one adsorbed Ni atom on an W(211) substrate | transition-state theory on r²SCAN+rVV10 with PBEsol's prefactor (remark: this method missed its lab check on barriers; the program warned about an electronic state; the slab's magnetism may be an artefact) | k_hop,2 per path, second-easiest direction (T = 25 °C): 1.4e-09 s⁻¹ | k_hop,2 per path, second-easiest direction (T = 100 °C): 2.7e-05 s⁻¹ | k_hop,2 per path, second-easiest direction (T = 250 °C): 2.0 s⁻¹ | k_hop,2 per path, second-easiest direction (T = 400 °C): 980 s⁻¹
a single H adatom on bare wurtzite ZnO(10-10) | transition-state theory on r²SCAN+rVV10 (remark: this method missed its lab check on barriers; may depend on the cell and k-mesh) | k_hop,2 per path, second-easiest direction (T = 25 °C): 7.6e-14 s⁻¹ | k_hop,2 per path, second-easiest direction (T = 100 °C): 1.6e-08 s⁻¹ | k_hop,2 per path, second-easiest direction (T = 250 °C): 0.020 s⁻¹ | k_hop,2 per path, second-easiest direction (T = 400 °C): 52 s⁻¹